DFT results

β1-NiZn in P4/mmm by r2SCAN -> density 8.91 g/cm³, cohesive energy 3.32 eV/atom, states at Fermi level 0.272 per eV per atom
hexagonal Er6Ni5Si5I in P-6m2, no. 187 by r2SCAN -> density 8.13 g/cm³, energy above competing phases 9 meV/atom, states at Fermi level 0.50 per eV per atom
monoclinic KNaCuNbOTe3 in P21/c, no. 14 by r2SCAN -> density 3.98 g/cm³, energy above competing phases 79 meV/atom, cohesive energy 3.82 eV/atom
cubic perovskite CsMgCl3 in Pm-3m by r²SCAN+rVV10 -> density 3.43 g/cm³, energy above competing phases 15 meV/atom, cohesive energy 3.63 eV/atom [experiment: CsMgCl3 (hexagonal, CsNiCl3 type, P63/mmc): density = 3.09 g/cm³ (single crystal, X-ray density)]
monoclinic KSbS2 in P2/c, no. 13 by PBEsol -> density 3.63 g/cm³, energy above competing phases 22 meV/atom [experiment: KSbS2 (monoclinic, C2/c): density = 3.26 g/cm³ (X-ray density)]
tetragonal BeSiN2 in P41212, no. 92 by r2SCAN -> density 3.13 g/cm³, energy above competing phases 26 meV/atom, cohesive energy 5.88 eV/atom [experiment: BeSiN2 (wurtzite, P63mc): density = 3.24 g/cm³ (X-ray density)]
tetragonal Ti2Ag2Al in I4/mmm, no. 139 by r2SCAN -> density 6.72 g/cm³, energy above competing phases 40 meV/atom, cohesive energy 3.91 eV/atom, states at Fermi level 0.63 per eV per atom
rhombohedral YbCN2 in R-3m, no. 166 by r2SCAN -> density 6.25 g/cm³, energy above competing phases -62 meV/atom, cohesive energy 5.77 eV/atom
Ti8C7 in P4332 by r2SCAN -> density 4.76 g/cm³, energy above competing phases -9 meV/atom, cohesive energy 7.04 eV/atom, states at Fermi level 0.30 per eV per atom
rhombohedral Ba7PbO8 in R3m, no. 160 by r2SCAN -> density 6.40 g/cm³, cohesive energy 5.06 eV/atom
orthorhombic TaMo3Se2S6 in Pmm2, no. 25 by r²SCAN+rVV10 -> density 5.97 g/cm³, energy above competing phases 3 meV/atom, cohesive energy 5.17 eV/atom, states at Fermi level 0.21 per eV per atom
hexagonal Rh2BiTe in P-6m2, no. 187 by r2SCAN -> density 11.00 g/cm³, energy above competing phases 49 meV/atom, cohesive energy 4.12 eV/atom, states at Fermi level 0.60 per eV per atom
Bi15Te22 in Cm by r²SCAN+rVV10 -> density 6.38 g/cm³, energy above competing phases 74 meV/atom, cohesive energy 2.72 eV/atom, states at Fermi level 0.17 per eV per atom
L21 Rh2TiSn by r2SCAN -> density 9.85 g/cm³, energy above competing phases 78 meV/atom, cohesive energy 5.41 eV/atom, states at Fermi level 0.99 per eV per atom
tetragonal GeTaMoO6 in P42nm, no. 102 by r²SCAN+U+rVV10 -> density 7.49 g/cm³, energy above competing phases 23 meV/atom
Mg3Hg2Se5 in I-4m2 by r²SCAN+rVV10 -> density 5.31 g/cm³, energy above competing phases 29 meV/atom, cohesive energy 2.99 eV/atom
trigonal CaZn15S16 in P3m1, no. 156 by r²SCANh -> density 3.94 g/cm³
rhombohedral Ba4Pt2Se in R-3m, no. 166 by r²SCAN+rVV10 -> density 6.28 g/cm³, cohesive energy 4.56 eV/atom, states at Fermi level 0.278 per eV per atom
tetragonal TiFe4Co4 in I4/mmm, no. 139 by r2SCAN -> density 7.92 g/cm³, energy above competing phases 84 meV/atom, cohesive energy 4.85 eV/atom, states at Fermi level 0.56 per eV per atom
YPaAs2 in R-3m by r2SCAN -> density 7.90 g/cm³, energy above competing phases 18 meV/atom, cohesive energy 5.56 eV/atom, states at Fermi level 0.64 per eV per atom
monoclinic Mg7Hg7ZnMoSe8S8 in Pm, no. 6 by r²SCAN+rVV10 -> density 5.39 g/cm³, energy above competing phases 195 meV/atom, cohesive energy 3.02 eV/atom, states at Fermi level 0.05 per eV per atom
monoclinic GeWO4 in P21/c, no. 14 by r2SCAN -> density 6.67 g/cm³, cohesive energy 5.81 eV/atom
hexagonal Ir2InB in P-62m, no. 189 by r2SCAN -> density 14.10 g/cm³, energy above competing phases 6 meV/atom, cohesive energy 5.97 eV/atom, states at Fermi level 0.25 per eV per atom
trigonal Ti3CN in P3112, no. 151 by r2SCAN -> density 4.82 g/cm³, energy above competing phases -1 meV/atom, states at Fermi level 0.35 per eV per atom